{"formula": "Ca2MgAg4Ga3", "sg": "P-4m2", "xc": "PBEsol", "density of states within about 0.2 eV of the Fermi level [states/eV per atom]": 0.467}
{"formula": "LiMnN", "sg": "Pmn21", "xc": "r²SCAN", "density of states within about 0.2 eV of the Fermi level [states/eV per atom]": 0.314, "spin polarisation near the Fermi level [%]": 21.00, "largest spin moment on one atom [μB]": 1.166}
{"formula": "In2Se", "sg": "P-3m1", "xc": "HSE06", "density of states within about 0.2 eV of the Fermi level [states/eV per atom]": 0.250}
{"formula": "Pd3Cu3Au2", "sg": "Cmmm", "case": "+1% biaxial strain in the (001) plane", "xc": "HSE06", "density of states within about 0.2 eV of the Fermi level [states/eV per atom]": 0.239}
{"formula": "Ti4SnSiC2", "sg": "P-6m2", "case": "+1% uniaxial strain along [11-20], other dimensions held", "xc": "r²SCAN+D3(BJ)-ATM", "density of states within about 0.2 eV of the Fermi level [states/eV per atom]": 0.393, "energy relative to the unstrained cell [meV/atom]": 1.244, "uniaxial stress, positive in tension [GPa]": 2.942}
{"formula": "Pb2Cd2SeTe3", "sg": "I4/mmm", "xc": "PBEsol", "density of states within about 0.2 eV of the Fermi level [states/eV per atom]": 0.269}
{"formula": "Mn3Ga", "sg": "P63/mmc", "xc": "r²SCAN+rVV10", "density of states within about 0.2 eV of the Fermi level [states/eV per atom]": 0.826, "spin polarisation near the Fermi level [%]": -52.59, "largest spin moment on one atom [μB]": 3.551, "measured": "Mn3Ga (D0_22, I4/mmm): ordered moment 3.29 μB (for Mn, 2b site, total magnitude, tilted 21 deg from c-axis, neutron diffraction)"}
{"formula": "CrRu2Rh6", "sg": "C2/m", "case": "+2.4% biaxial strain in the (001) plane, other dimensions held", "xc": "r²SCAN", "density of states within about 0.2 eV of the Fermi level [states/eV per atom]": 1.138, "mean in-plane stress, positive in tension [GPa]": 14.14}
{"formula": "HfTe2", "sg": "P63mc", "case": "-0.8% biaxial strain in the (0001) plane", "xc": "r²SCAN+rVV10", "density of states within about 0.2 eV of the Fermi level [states/eV per atom]": 0.217}
{"formula": "Na2Hg2GeSn", "sg": "P-6m2", "xc": "PBEsol", "density of states within about 0.2 eV of the Fermi level [states/eV per atom]": 0.327}
{"formula": "V7Rh", "sg": "I4/mmm", "case": "-3% biaxial strain in the (001) plane, other dimensions held", "xc": "rMS-RPBEl", "remark": "doubtful: the average over energy may be far from the value at the Fermi level itself, and can even change the other way", "density of states within about 0.2 eV of the Fermi level [states/eV per atom]": 0.816}
{"formula": "LaPt2Ga2", "sg": "P4/nmm", "xc": "r²SCAN", "density of states within about 0.2 eV of the Fermi level [states/eV per atom]": 0.698}
{"formula": "Zr6AlCrO2", "sg": "Amm2", "case": "at 2 GPa", "xc": "PBEsol", "density of states within about 0.2 eV of the Fermi level [states/eV per atom]": 0.727}
{"formula": "WIr3Co2", "sg": "C2/m", "case": "-1.5% uniaxial strain along [001]", "xc": "PBEsol", "density of states within about 0.2 eV of the Fermi level [states/eV per atom]": 1.145, "spin polarisation near the Fermi level [%]": -21.95, "largest spin moment on one atom [μB]": 1.043, "energy relative to the unstrained cell [meV/atom]": 2.781, "uniaxial stress, positive in tension [GPa]": -4.339}
{"formula": "RhCu3Al6", "sg": "P3m1", "xc": "r²SCAN", "density of states within about 0.2 eV of the Fermi level [states/eV per atom]": 0.163, "shear modulus (Hill average) [GPa]": 86.23, "Young's modulus (Hill average) [GPa]": 210.9, "elastic constant C11 [GPa]": 235.9, "elastic constant C12 [GPa]": 80.92, "elastic constant C13 [GPa]": 50.00}
{"formula": "MnCoPtAl", "sg": "F-43m", "case": "+1% biaxial strain in the (110) plane, other dimensions held", "xc": "PBEsol", "density of states within about 0.2 eV of the Fermi level [states/eV per atom]": 0.232, "mean Fermi velocity [10⁵ m/s]": 7.016, "spin polarisation near the Fermi level [%]": 88.51, "largest spin moment on one atom [μB]": 3.381, "magnetocrystalline anisotropy (positive for an easy axis) [meV/atom]": -0.028, "magnetocrystalline anisotropy per volume (positive for an easy axis) [MJ/m³]": -0.346}